PtScSn (No. 186)
functional: r2SCAN+SOC
E_form: -1.03 eV atom⁻¹

Fe3ZnSb8 (P2/m), Si substituting for Sb (site 2 of 4), 1 in 16
functional: PBEsol+DMFT
largest screened d-shell local moment in the paramagnetic phase: 0.725 μ_B
largest instantaneous d-electron local moment: 1.780 μ_B

AgGaPdPt (No. 99)
functional: MS1
average DOS within approximately ±0.4 eV of the Fermi level: 0.260 states/eV per atom

Ba2InMg6(100) surface (No. 12), film 21.2 angstroms in thickness
functional: DFT-HSE06
work function φ: 2.58 eV

GaPtSi (No. 216), neutral Ga vacancy (VGa), 48-atom supercell, referenced to the pure elements
functional: SevenNet-0 (machine-learned potential)
formation enthalpy: 0.94 eV

PScSr(100) surface (No. 129), film 16.6 angstroms in thickness
functional: r2SCAN+SOC
surface energy σ: 0.85 J m⁻²

CsCaI3 (R-3c), (10-10) surface, 7.5 Å film
functional: DFT-PBEsol
ionization potential: 5.83 eV

Al4As5In3Sb2 (No. 8), neutral Sb-on-As antisite (SbAs) (site 4 of 5), 42-site supercell
functional: DFT-r2SCAN
calculated largest eigenvalue gap in the neighborhood of the Fermi level: 0.677 eV
calculated HOMO-LUMO gap: 0.677 eV

BaSr2V2O8 (R3m)
functional: WC
average electron effective mass: 1.78 mₑ

Au5Ni3 (No. 65), Pd-for-Ni substitution (PdNi) (next to 8 Au and 4 Ni), site fraction 1/12
functional: DFT-r2SCAN
cell parameter a: 7.524 angstrom
lattice constant b: 8.088 angstrom
length of lattice vector c: 3.994 angstrom
average distance from the dopant site to its 12 nearest neighbors: 2.787 angstrom
volumetric strain based on volume per atom: 1.283 %

Pd3Cu7 (C2/m)
functional: MACE-MPA-0 (machine-learned potential)
E_form: -0.11 eV atom⁻¹

Ag4Au5Cu6 (No. 146)
functional: BLYP
average DOS within approximately ±0.4 eV of the Fermi level: 0.287 states/eV per atom

Ag3SiTe4 (No. 31), neutral Si vacancy (VSi), 32-site supercell
functional: DFT-PBEsol
average DOS within approximately ±0.4 eV of the Fermi level: 0.510 states/eV per atom

KMo2O2Cl7 (C2/c), S substituting for Cl (site 4 of 4), 1 in 14
functional: DFT-HSE06
substitutional energy: 1.59 eV

PtTeY2, (11-20) slab, ~10 Å thick, indexed on the ordered crystal's axes, outermost Pt replaced by Sn
functional: DFT-HSE06
average DOS within approximately ±0.2 eV of the Fermi level: 0.550 states/eV per atom

Al7Cu (No. 225)
functional: DFT (LDA)
remark: doubtful: the k-mesh, or the interpolation on it, may be too coarse
average DOS within approximately ±0.4 eV of the Fermi level: 0.344 states/eV per atom